DFT results

Q: What does DFT (LDA) give for VHf2TaO8 [P2/m]?
A: The magnetization M is 0.16 μB per atom.

Task: estimate the DFT-PBE result for BaZnSe2 [P3m1] (at 1.5 GPa).
Answer: volume change -5.133 %

Q: What does RPBE give for Mn3Ru3In2C2 [P-4m2] (remark: doubtful: it includes the strain energy of another functional's geometry)?
A: The formation enthalpy is 0.06 eV/atom.

Task: estimate the DFT-PBE result for Sr2TiTaO6 [P4/mmm].
Answer: calculated density 6.428 g/cm^3, mean nearest-neighbour (NN) spacing 2.148 Å, unit-cell parameter a 4.010 Å, length of lattice vector c 8.033 Å and average Ta-site bond length (6 nearest neighbors) 2.004 Å